When a neutral Y vacancy (next to 8 Co, 4 P and 4 Si) in Y2Co4Si3P [P4mm] (40-atom cell) is calculated with PBEsol (remark: doubtful), the total spin magnetic moment of the cell is 0.980 Bohr magnetons and the largest single-site spin moment (m_max) is 0.129 Bohr magnetons.
We ran r²SCAN on a Bi-for-Se substitution (next to 1 Se) in lanthanum diselenide [P21/c] (substituted fraction x = 1/16) (remark: doubtful) and found that its total spin magnetic moment of the cell is 0.110 Bohr magnetons and its largest single-site spin moment (m_max) is 0.025 Bohr magnetons.
When a Pb-for-Al substitution in HAlSO5 [C2/c] (substituted fraction x = 1/4) is calculated with LDA, the total spin magnetic moment of the cell is 1 Bohr magnetons and the largest single-site spin moment (m_max) is 0.273 Bohr magnetons.
We ran SOGGA on a neutral Te antisite on the Mn site in RbCuMnTe2 [Imm2] (periodic cell with 30 atoms) and found that its total spin magnetic moment of the cell is 5.001 Bohr magnetons and its largest single-site spin moment (m_max) is 3.944 Bohr magnetons.
We ran BEEF-vdW on a Hf-for-Sr substitution in scheelite-type strontium molybdate (substituted fraction x = 1/4) and found that its total spin magnetic moment of the cell is 2 Bohr magnetons and its largest single-site spin moment (m_max) is 0.614 Bohr magnetons.
We ran r2SCAN+rVV10 on a Cr-for-Mn substitution in Mn2SCl2 [C2/m] (substituted fraction x = 1/12) and found that its total spin magnetic moment of the cell is 1 Bohr magnetons and its largest single-site spin moment (m_max) is 4.470 Bohr magnetons.
When a neutral Se antisite on the B site in K2B2Se7 [P-1] (periodic cell with 44 atoms) is calculated with PBEsol, the total spin magnetic moment of the cell is 1 Bohr magnetons and the largest single-site spin moment (m_max) is 0.264 Bohr magnetons.
When a neutral La vacancy in KLaSiSe4 [P21] (28-atom cell) is calculated with mTASK, the total spin magnetic moment of the cell is 1 Bohr magnetons and the largest single-site spin moment (m_max) is 0.204 Bohr magnetons.
We ran rVV10 on an In-for-Cd substitution in CdSnZn2O4 [Pm] (substituted fraction x = 1/4) (remark: doubtful: the moment doesn't fit the electron count, so bands are partly filled on this k-mesh) and found that its total spin magnetic moment of the cell is 0.629 Bohr magnetons and its largest single-site spin moment (m_max) is 0.047 Bohr magnetons.
When a neutral vacant H site in RbK2IrH6 [Fm-3m] (periodic cell with 30 atoms) is calculated with mBJ, the total spin magnetic moment of the cell is 1 Bohr magnetons and the largest single-site spin moment (m_max) is 0.318 Bohr magnetons.
When a Co-for-Pt substitution (site 3 of 4) in Ti2Pt9Pd [P4/mmm] (substituted fraction x = 1/18) is calculated with r²SCAN (remark: doubtful), the total spin magnetic moment of the cell is 2.837 Bohr magnetons.
When Au substituting for Si in SiO2 [I-42d] (1 in 16) is calculated with r²SCAN, the total spin magnetic moment of the cell is 1 Bohr magnetons and the largest single-site spin moment (m_max) is 0.225 Bohr magnetons.
We ran LAK on Co substituting for Mo in 2H-MoS2 [P63/mmc] (1 in 8) and found that its total spin magnetic moment of the cell is 3 Bohr magnetons and its largest single-site spin moment (m_max) is 1.960 Bohr magnetons.
When a F-for-O substitution (5-fold site) in Rb2Sb2Al2O7 [P-3m1] (substituted fraction x = 1/14) is calculated with MS-B86bl, the total spin magnetic moment of the cell is 1 Bohr magnetons and the largest single-site spin moment (m_max) is 0.302 Bohr magnetons.
When a Bi-for-Pt substitution in L12 CrPt3 (substituted fraction x = 1/24) is calculated with HISS (remark: doubtful), the total spin magnetic moment of the cell is 34.25 Bohr magnetons.
We ran LAK on a neutral As vacancy (site 3 of 3) in Al4PAs3 [Pm] (32-atom cell) and found that its total spin magnetic moment of the cell is 1 Bohr magnetons and its largest single-site spin moment (m_max) is 0.092 Bohr magnetons.
When a neutral Ge vacancy in Li4Sr3Ge2N6 [C2/m] (45-atom cell) is calculated with PBEsol (remark: doubtful: the moment doesn't fit the electron count, so bands are partly filled on this k-mesh), the total spin magnetic moment of the cell is 3.818 Bohr magnetons and the largest single-site spin moment (m_max) is 0.773 Bohr magnetons.
When a neutral vacant F site in a sheet of zirconium tetrafluoride (periodic cell with 40 atoms) is calculated with optB88-vdW, the total spin magnetic moment of the cell is 1 Bohr magnetons and the largest single-site spin moment (m_max) is 0.157 Bohr magnetons.
We ran mBJ on Y substituting for Sr in BaSr2AlO4F [I4/mcm] (1 in 8) and found that its total spin magnetic moment of the cell is 1 Bohr magnetons and its largest single-site spin moment (m_max) is 0.652 Bohr magnetons.
We ran GAM on an As-for-Te substitution (site 3 of 3) in a sheet of Sb4STe5 (substituted fraction x = 1/10) (remark: doubtful) and found that its total spin magnetic moment of the cell is 0.997 Bohr magnetons.
When a Pt-for-Sn substitution in NiSnF6 [R-3] (substituted fraction x = 1/4) is calculated with r²SCAN, the total spin magnetic moment of the cell is 8 Bohr magnetons and the largest single-site spin moment (m_max) is 1.772 Bohr magnetons.
We ran LDA on a neutral Mo antisite on the Te site (site 1 of 3) in Mo4SSe4Te3 [Cm] (periodic cell with 24 atoms) (remark: doubtful: the moment doesn't fit the electron count, so bands are partly filled on this k-mesh) and found that its total spin magnetic moment of the cell is 1.768 Bohr magnetons and its largest single-site spin moment (m_max) is 0.979 Bohr magnetons.
When a N-for-O substitution (1-fold site) in BaSrS2O8 [P-3m1] (substituted fraction x = 1/24) is calculated with r2SCAN+D4, the total spin magnetic moment of the cell is 1 Bohr magnetons and the largest single-site spin moment (m_max) is 0.511 Bohr magnetons.
When a neutral Mo vacancy in VWMoMn [F-43m] (32-atom cell) is calculated with r2SCAN+rVV10 (remark: doubtful: the moment doesn't fit the electron count, so bands are partly filled on this k-mesh), the total spin magnetic moment of the cell is 1.075 Bohr magnetons and the largest single-site spin moment (m_max) is 1.803 Bohr magnetons.
We ran r2SCAN+D3(BJ)-ATM on P substituting for S (site 1 of 4) in HfZr2TiS8 [P-3m1] (1 in 24) (remark: doubtful) and found that its total spin magnetic moment of the cell is 0.125 Bohr magnetons and its largest single-site spin moment (m_max) is 0.042 Bohr magnetons.
When a Co-for-Ni substitution in CdI2-type nickel dioxide (substituted fraction x = 1/18) is calculated with PBEsol+SOC, the total spin magnetic moment of the cell is 0.995 Bohr magnetons, the largest single-site spin moment (m_max) is 0.615 Bohr magnetons and the largest magnitude of the atomic orbital moment μL is 0.004 Bohr magnetons.
When a Co-for-Sn substitution in stannite-type copper cadmium tin sulfide (substituted fraction x = 1/4) is calculated with PBEsol (remark: doubtful: the moment doesn't fit the electron count, so bands are partly filled on this k-mesh), the total spin magnetic moment of the cell is 2.084 Bohr magnetons and the largest single-site spin moment (m_max) is 1.520 Bohr magnetons.
We ran r²SCAN on an As-for-S substitution in alpha-yttrium fluorosulfide [P4/nmm] (substituted fraction x = 1/8) and found that its total spin magnetic moment of the cell is 1 Bohr magnetons and its largest single-site spin moment (m_max) is 0.501 Bohr magnetons.
When V substituting for Sr in SrAl4O7 [C2/c] (1 in 4) is calculated with PBEsol, the total spin magnetic moment of the cell is 3 Bohr magnetons and the largest single-site spin moment (m_max) is 2.403 Bohr magnetons.
When a neutral Rb vacancy in Rb2TeN2 [C2/c] (30-atom cell) is calculated with PBEsol, the total spin magnetic moment of the cell is 1 Bohr magnetons and the largest single-site spin moment (m_max) is 0.173 Bohr magnetons.
When a Re-for-Mo substitution in wolframite-type nickel molybdate (substituted fraction x = 1/4) is calculated with PBEsol (remark: not the ground state), the total spin magnetic moment of the cell is 7 Bohr magnetons and the largest single-site spin moment (m_max) is 1.399 Bohr magnetons.
We ran PBEsol on the neutral N self-interstitial in PbC2N2S2 [C2/c] (periodic cell with 28 atoms) and found that its total spin magnetic moment of the cell is 1 Bohr magnetons and its largest single-site spin moment (m_max) is 0.182 Bohr magnetons.